Computed values

PBEsol on rescaled r2SCAN geometries gives a free-standing (110) slab, 0.63 nm thick, of AlRh (space group #221) (3 atomic layers, with 8 H atoms/nm² adsorbed in an ordered layer on the top face) a density of states at the Fermi level (per atom of the conductor) of 0.419 states/(eV atom).
PBE0-D3(BJ) predicts that the gas-phase reaction Al(NMe2)2(OH) → Al(NMe2)(OH) + NMe2 (remark: not checked against measurements) has a bond dissociation enthalpy at 298 K of 355.5 kJ/mol and a reaction entropy at 298 K and 1 bar of 187 J/(mol K).
rev-vdW-DF2 gives the transition state for diffusion of O into the Si-terminated tetragonal WSi2(112) surface (1.2 O atoms/nm², between its most stable site on the surface and that up to 2.15 Å deep) a largest displacement of a host atom of 1.31 Å and a strain energy of the host lattice of 1.95 eV.
ωB97X-D3(BJ) gives the transition structure for the gas-phase conversion of MoCl5 and SiF(OSiH3)3 into MoCl4F and SiCl(OSiH3)3 (doublet path; second reactant: a molecular model of a fluoride; surface modeled: silica) a Si-Cl distance (forming bond) of 2.38 Å and a Si-Cl Mayer bond order (forming bond) of 0.53.
PBEsol ΔSCF on r2SCAN+rVV10 geometries predicts that an S atom (bonded to 2 H, and to Si of the surface) of intact adsorbed H2S on beta-Si3N4 (0001) (clean surface) (coverage 0.67 per nm²) (remark: not checked against measurements; the surface is metastable, as it has a lower form; at best metastable, as a reacted form is lower) has a core-level S 2p3/2 binding-energy shift (relative to S bonded to 2 H in gaseous H2S) of 0.60 eV.
r2SCAN+rVV10 predicts that AlN(10-10), with one OH on each top Al and one H on each top N, after adsorbing 4.3 HCl per nm² (0.93 nm² cell) (remark: a rebuilt layer, which a real surface needn't reach; the starting surface has a lower form) has a number of broken back bonds in the cell of 9.
PBEsol ΔSCF on r2SCAN+rVV10 geometries predicts that an N atom (in C6H18N3Ti; bonded to 2 C and Ti) of reacted Ti(NMe2)4 (split into C6H18N3Ti (on O and Zn) and C2H6N (on Ga)) on bare, unpassivated amorphous InGaZnO4 (coverage 0.86 per nm²) (remark: its lab check passed, but had no case like this; one small patch, and a learned potential made the glass; other products may be lower) has a core-level N 1s binding energy (from the vacuum level of the adsorbate-free surface, calibrated to one measured line) of 404.64 eV.
r2SCAN-D4//ωB97X-D3(BJ) predicts that the gas-phase PtCl2(CO)2 + Al(CH3)3 ligand-exchange product complex before dissociation into Pt(CH3)Cl(CO)2 and Al(CH3)2Cl (singlet) (remark: not checked against measurements) has an enthalpy at 298 K relative to the separated reactants of -175.2 kJ/mol.
r2SCAN gives an aluminum interstitial defect (Al_i) in B-Ta2O5 (space group #15) (remark: a lower state may be missing) a unpaired electrons (charge +3) of 0.0 and a unpaired electrons (charge +2) of 1.
r2SCAN + T-matrix and Boltzmann transport gives interstitial Al in C (space group Fd-3m) (charge +2, 1 unpaired electron, no free-carrier scattering) (remark: this method missed its lab check on dopants that give free carriers; leaves out scattering by the defect's spin or reorientation; rough, as it's largely extrapolated to long waves) a lattice thermal conductivity at 300 K (1e21 defects/cm³) of 208 W/(m K).
HSE06 gives an oxygen interstitial defect (O_i) in wurtzite GaN (space group #186) (in its lowest form at each charge) (remark: not checked against measurements) a relaxation volume (charge -2, Fermi level at the valence band top) of 10.7 Å³, a relaxation volume (charge -2, Fermi level at the conduction band bottom) of -1.5 Å³, a slope of the formation energy with tensile biaxial strain in the (001) plane (charge -2, Fermi level at the valence band top) of -139 meV/% and a slope of the formation energy with tensile strain under uniaxial stress along [100] (charge -2, Fermi level at the valence band top) of -47 meV/%.
LDA on r2SCAN geometries gives the (111) intrinsic stacking fault in ZnTe (space group #216) (under 3% tensile strain along the plane's normal, counting the work against that constant stress) (remark: not checked against measurements) a fault energy of 17.6 mJ/m².
transition-state theory on r2SCAN-D4//PBE0-D3(BJ) gives the gas-phase reaction SbH2(NHtBu) → SbH + tBuNH2 (remark: not checked against measurements; the products need a change of spin) a log10 of the high-pressure rate constant in s⁻¹ (200 °C) of -4.7, a log10 of the high-pressure rate constant in s⁻¹ (300 °C) of -1.5 and a log10 of the high-pressure rate constant in s⁻¹ (400 °C) of 0.7.
DD-PBE0 on r2SCAN+rVV10 geometries gives rutile-type TiO2 ((100) film strained 25% of the way to the lattice of SnO2, space group Pnn2) (remark: not checked against measurements) a theoretical band gap of 3.02 eV.
LAK on r2SCAN geometries predicts that an H atom (neighbours Ga at 1.65 Å (which has 4 O), Ga at 1.93 Å (4 O); nearest O at 2.42 and 2.64 Å) at an O vacancy holding one H (charge +1; as H on metal; the missing O was bonded to 3 Ga; nearest metals Ga at 1.8 Å, Ga at 2.0 Å, Ga at 2.9 Å, Ga at 3.0 Å and Ga at 3.4 Å) in non-crystalline Ga2O3 (remark: such values missed their lab check, which had only other elements; a learned potential made the glass) has a quadrupole coupling C_Q of ²H of 0.053 MHz and a field-gradient asymmetry η of 0.56.
ωB97M-V//PBE0-D3(BJ) predicts that the gas-phase reaction Fe(dmap)2 → Fe(dmap) + dmap (dmap: 1-dimethylamino-2-propoxo) (remark: not checked against measurements; the functionals disagree widely; a ground state's spin is unsure) has a bond dissociation enthalpy at 298 K of 474.1 kJ/mol, a Gibbs energy of reaction at 298 K and 1 bar of 410 kJ/mol, a Gibbs energy of reaction at 500 K and 1 bar of 363 kJ/mol and a Gibbs energy of reaction at 700 K and 1 bar of 318 kJ/mol.
r2SCAN predicts that a substitutional phosphorus impurity at the silicon site (P_Si) in alpha-MoSi2 (space group #139) (remark: not checked against measurements) has a relaxation volume of -0.4 Å³, a slope of the formation energy with tensile biaxial strain in the (001) plane of -26 meV/% and a slope of the formation energy with tensile strain under uniaxial stress along [100] of -10 meV/%.
HSE06 predicts that free-standing 2H-phase MoSe2 monolayer with one Se atom replaced by CO (remark: not checked against measurements) has a formation energy when neutral (from graphite, O2 gas and solid Se) of 1.19 eV.
LAK on r2SCAN geometries predicts that an In atom (neighbours O at 2.00, 2.06, 2.09 and 2.13 Å; nearest metal Zn at 3.06 Å; 2.46 Å from the defect) at an O vacancy (charge +1; the missing O was bonded to 3 In and 1 Zn; nearest metals Zn at 1.8 Å, In at 2.3 Å, In at 2.5 Å, In at 2.8 Å and In at 2.9 Å) in amorphous In-Ga-Zn-O (In:Ga:Zn = 5:1:6) (remark: not checked against measurements; a learned potential made the glass; it may ionize in a larger cell; the isotropic part lacks core polarization; this form is never the stable one in HSE06) has an isotropic ¹¹⁵In hyperfine coupling of 65.0 MHz, a principal ¹¹⁵In hyperfine value (smallest in size) of 60.0 MHz, a principal ¹¹⁵In hyperfine value (middle in size) of 61.0 MHz and a principal ¹¹⁵In hyperfine value (largest in size) of 75.0 MHz.
HSE06 predicts that Al on Si's site next to interstitial Fe in diamond cubic Si (space group Fd-3m) (charge 0, spin 3/2, about Cs symmetry, nucleus: Al with 4 Si at 2.38 to 2.49 Å and 1 Fe at 2.46 Å, part of the defect, 2.46 Å from the atom with the most spin) (remark: the isotropic part lacks core polarization) has a principal ²⁷Al hyperfine value (smallest in size) of -2.99 MHz, a principal ²⁷Al hyperfine value (middle in size) of -3.09 MHz and a principal ²⁷Al hyperfine value (largest in size) of -5.03 MHz.
r2SCAN gives Mg and Zr co-doped wurtzite AlN (16.7% and 16.7% of cation sites, respectively) ((0001) film at 0% biaxial strain, one quasi-random Al32Mg8Zr8N48 cell, single domain) (remark: not checked against measurements) a piezoelectric constant e33 of 2.29 C/m², a piezoelectric constant e31 of -0.67 C/m², a piezoelectric constant e15 of -0.29 C/m² and a piezoelectric constant e31,f of a clamped film of -1.83 C/m².
HSE06-D3(BJ)//r2SCAN+rVV10 gives the reaction BuPO3H2 → O2P(OH)Bu* + H* (by O-H scission; BuPO3H2 = butylphosphonic acid) on native cobalt oxide, modelled as wurtzite CoO(0001) with 5.7 bridging OH/nm² (1.40 nm² cell) (remark: not checked against measurements) a reaction energy (from the separated reactants to the adsorbed products, with the surface annealed) of -3.00 eV.
transition-state theory on rev-vdW-DF2//r2SCAN+rVV10 predicts that the reaction O-H* + MoCl5 → O-MoCl4* + HCl at a full inhibitor layer of 3-hexyne (bound by hexyne + H* → C6H11*; 2.7 per nm²) on OH-terminated amorphous TiO2 (4.1 OH nm⁻²) (1.46 nm² cell, gas at 10 Pa) (remark: not checked against measurements; from a constrained structure, not a true saddle; one patch of a glass that a learned potential made; with estimated vibrations) has a log10 of the net rate per site in s⁻¹, ignoring competing reactions (250 °C) of -4.0, a log10 of the net rate per site in s⁻¹, ignoring competing reactions (400 °C) of -3.5 and a log10 of the net rate per site in s⁻¹, ignoring competing reactions (550 °C) of -3.1.
r2SCAN gives the Σ57 (558)[1-10] symmetric tilt grain boundary in bcc W (remark: this method missed its lab check) a grain boundary energy of 2.291 J/m² and an excess volume per area of 0.21 Å.
r2SCAN+rVV10 gives the reaction Si-CH3 + H2 → Si-H + CH4 of one molecule with one Si-CH3 bond in amorphous organosilicate dielectric (SiCOH) containing one -CH3 group per silicon atom (simulated as Si22C22O33H66) (at one 1.84 Å bond picked as typical, with the attacked Si bonded to 3 O and 1 C, and the leaving C to 3 H and 1 Si at angles of 111°, 111° and 111° to the bond) (remark: the glass is a bond-switching model; other bonds change too) a zero-point correction to the transition-state energy (relative to the free gas and the empty glass) of 0.13 eV.
transition-state theory on HSE06-D3(BJ)//r2SCAN+rVV10 gives the reaction O-H* + Al(iBu)3 → O-Al(iBu)2* + isobutane (Al(iBu)3 = triisobutylaluminium) on OH-terminated amorphous SiO2 (4.1 OH nm⁻²) (1.45 nm² cell, gas at 10 Pa) (remark: r2SCAN+rVV10 missed its lab check on sticking probabilities; one patch of a glass that a learned potential made; the adsorbed and transition states count from slightly different forms of the surface; the reference surface relaxed to a lower form; the slab has a lower form) a Arrhenius activation energy of the reaction from the adsorbed state (250 °C) of 0.34 eV and a log10 of the rate constant of the reaction from the adsorbed state in s⁻¹ (250 °C) of 8.4.
PBE0-D3(BJ)/SMD//B3LYP-D4 predicts that Si–N bond cleavage in the silicon nitride cluster model Si(NH2)2F-NHSiH3 by HF with HCl in aqueous solution (3 further explicit waters, etchant at 1 mol/L, its parts already together, associative path) (remark: this method missed its lab check; probably overstates the barrier, as another protonated group would leave first; ωB97M-V's Si-N barriers are far below those from measured etch rates) has a Gibbs energy barrier at 25 °C (largest rise from the reactants or any minimum reached first) of 32.3 kJ/mol and a log10 of the Eyring rate per bond in s⁻¹ (25 °C, 1 mol/L of preassociated etchant) of 7.1.
binary-encounter-Bethe (BEB) theory on Hartree-Fock orbitals with an ωB97M-V threshold gives gaseous GaMe(OtBu) (name: (tert-butoxo)(methyl)gallium) (remark: not checked against measurements) a total electron-impact ionization cross section at 8 eV of 0.0954 Å², a total electron-impact ionization cross section at 10 eV of 0.390 Å², a total electron-impact ionization cross section at 12 eV of 0.771 Å², a total electron-impact ionization cross section at 15 eV of 2.07 Å², a total electron-impact ionization cross section at 20 eV of 5.94 Å² and a total electron-impact ionization cross section at 30 eV of 11.7 Å².
LAK + Boltzmann transport with a constant mean free path gives B2 ScCu (space group Pm-3m) (r2SCAN structure) (remark: the same calculation in r2SCAN missed its lab check) an ordinary weak-field Hall coefficient at 295 K (negative if electron-like) of 0.383 ×10⁻¹⁰ m³/C.
r2SCAN on r2SCAN+rVV10 geometries gives the reaction Si-Si + H2O → Si-OH + H-Si of one molecule with one Si-Si bond in hydrogenated amorphous silicon (a-Si:H) containing 10% hydrogen (H12Si108 supercell) (at one 2.34 Å bond picked as typical, with the attacked Si bonded to 4 Si, and the leaving Si to 4 Si at angles of 106°, 106° and 109° to the bond) (remark: barely checked against measurements; a learned potential made the glass; other bonds change too; some cells of the glass have a lower form; probably about 0.2 eV too low, to judge by coupled cluster on molecules; the highest of 2 saddles; a higher saddle may lie on the way) a transition-state energy (relative to the free gas and the empty glass) of 2.18 eV.
PBE0-D3(BJ) predicts that gaseous [InFCl2]2 has a dipole moment of 0.02 D, a HOMO energy of -9.59 eV, a theoretical HOMO-LUMO gap of 6.47 eV, a zero-point energy of 24.3 kJ/mol, a standard entropy at 298 K of 481 J/(mol K) and a harmonic wavenumber of the strongest infrared band of 435 cm-1.
LC-ωPBE-D3(BJ)/SMD//B3LYP-D4 gives the aqueous reaction with reactants H2O2 and GeH(GeH3)(SiH3)2 and products H2O and GeH(GeH3)(SiH3)(OSiH3) (undissociated molecules at 1 mol/L in pure water, no explicit solvent) (remark: checked against only a few measurements) a Gibbs energy of reaction at 25 °C of -405.5 kJ/mol.